DFT results

crystal  space group  case  functional  remark  result
Sn2CuAg5  Pmm2  uniaxially strained by -1.5% along [100]  PBEsol  doubtful  strain energy per atom 1.506 meV atom⁻¹
ordered In0.5Ga0.5N  P3m1  [11-20], [1-100] shear strain component = +1.5%  PET-OMat-S (machine-learned potential)  -  strain energy per atom 0.720 meV atom⁻¹; shear stress component 1.105 GPa
wurtzite ZnO  P63mc  +2% uniaxial strain along [0001], other dimensions held  revPBE+D3(BJ)  -  strain energy per atom 3.056 meV atom⁻¹; uniaxial tensile stress (negative in compression) 4.159 GPa
silicon carbide  Amm2  +1% (001) biaxial strain  PBEsol  -  strain energy per atom 2.513 meV atom⁻¹; average in-plane normal stress (+ tensile, − compressive) 3.706 GPa
PbMgS2  Pmmn  uniaxially strained by +2% along [100]  MACE-MPA-0 (machine-learned potential)  -  strain energy per atom 2.208 meV atom⁻¹; uniaxial tensile stress (negative in compression) 1.555 GPa
Hf2Zr2C3N  R-3m  -1.2% biaxial strain in the (0001) plane  PET-OMat-S (machine-learned potential)  -  strain energy per atom 5.746 meV atom⁻¹; average in-plane normal stress (+ tensile, − compressive) -6.117 GPa
Bi2SSeTe  -  sheet, -0.75% biaxial strain in its plane  PET-OMat-S (machine-learned potential)  -  strain energy per atom 0.750 meV atom⁻¹; average in-plane stress σ_2D (+ tensile, − compressive) -0.518 N/m
NiCoGeSi  P21/m  -3% (001) biaxial strain  PBEsol  -  strain energy per atom 21.40 meV atom⁻¹; average in-plane normal stress (+ tensile, − compressive) -9.466 GPa